DFT results

Within HISS, Sn replacing Si near the interface of a SiO₂ overlayer on Si₃N₄ (at a depth of 1.2 Å in amorphous SiO₂ from interface 2, with 1 N and 3 O nearest neighbors) (remark: one site in one model; the same calculation in HSE06 missed its lab check) is found to have an E_t − E_v (0/-1), a-Si₃N₄ of 3.14 eV and an E_t − E_v (-1/-2), a-Si₃N₄ of 3.43 eV. Within TASK, H_i near the a-Al₂O₃/a-Si₃N₄ interface (depth of 2.4 Å in amorphous Si₃N₄ from interface 2, 1 N neighbor(s) in charge state +1, 1 Si neighbor(s) in charge state -1) (remark: one site in one model; a metastable level in HSE06; not converged with the cell's size; its depth differs with its charge; the same calculation in HSE06 missed its lab check) is found to have an E_t − E_v (+1/0), a-Si₃N₄ of 3.89 eV. an Al vacancy near the Si₃N₄/Al₀.₂₅Ga₀.₇₅N interface, polar faces of Al₀.₂₅Ga₀.₇₅N (5.8 Å from interface 1 toward the Al₀.₂₅Ga₀.₇₅N bulk, metal-polar (0001) Al₀.₂₅Ga₀.₇₅N/Si₃N₄ boundary, bonds to 4 N) was studied in HSE06 (remark: one site in one model; a metastable level; the defect moves or rebonds away from this site; this method missed its lab check), where its E_t − E_v (+2/+1), a-Si₃N₄ equals 0.20 eV, its E_c − E(+2/+1), amorphous Si₃N₄ equals 4.24 eV, its defect transition level (+1/0) above E_V of Al₀.₂₅Ga₀.₇₅N equals 1.05 eV, its E_CBM(Al₀.₂₅Ga₀.₇₅N) − ε(+1/0) equals 2.67 eV, its E_t − E_v (+1/0), a-Si₃N₄ equals 0.22 eV and its E_c − E(+1/0), amorphous Si₃N₄ equals 4.22 eV.